According to HSE06 ΔSCF on r²SCAN+rVV10 geometries, a surface N atom (bonded to 2 H and 2 Si; donating 2 H bonds to O; 1.3 Å below the adsorbate-free surface's top heavy atom) beside intact adsorbed BF3 on β-Si3N4(0001) termination carrying 6.0 OH + 6.0 NH per nm² (adsorbed at a surface density of 0.67 × 10¹⁴ per cm²) (remark: its lab check passed, but had no case like this; the surface is metastable, as it has a lower form; a bond of the surface opens) has a core-level N 1s binding energy (from the vacuum level of the adsorbate-free surface, calibrated to one measured line) of 405.50 eV and a core-level N 1s binding-energy shift (relative to the substrate's own line) of 2.59 eV.
According to PBEsol ΔSCF on r²SCAN+rVV10 geometries, an N atom (bonded to 2 H and C, and to Hf of the surface; donating an H bond to O) of intact adsorbed tBuNH2 on surface-hydroxylated m-HfO2(-111) (2.3 OH_t and 2.3 OH_br per nm²) (adsorbed at a surface density of 0.76 × 10¹⁴ per cm²) (remark: its lab check passed, but had no case like this) has a core-level N 1s binding energy (from the vacuum level of the adsorbate-free surface, calibrated to one measured line) of 404.17 eV.
At the PBEsol ΔSCF on r²SCAN+rVV10 geometries level, an N atom (in H3N2; bonded to H and N, and to 2 Zn of the surface) of the adsorbed product of the step OH* + N2H4 → NHNH2* + H2O on hydroxylated w-ZnO(0001) with a bridging OH coverage of 5.6 nm⁻² (adsorbed at a surface density of 0.92 × 10¹⁴ per cm²) (remark: the slab has an unscreened polarization field; the slab's own field lowers the top's lines by roughly 0.2 eV against the substrate's; the product may have lower forms) shows a core-level N 1s binding energy (from the vacuum level of the adsorbate-free surface, calibrated to one measured line) of 402.27 eV.
At the PBEsol ΔSCF on r²SCAN+rVV10 geometries level, an N atom (in C6H18N3Ti; bonded to 2 C and Ti; one of 2 alike) of the adsorbed product of the step Ti(NMe2)4 → Ti(NMe2)3* + NMe2* on W(110)-(2×1)-O (θ = 1/2, 3-fold hollow sites) (adsorbed at a surface density of 0.88 × 10¹⁴ per cm²) (remark: its lab check passed, but had no case like this; the product may have lower forms) shows a core-level N 1s binding energy (from the Fermi level, calibrated to one measured line) of 398.02 eV.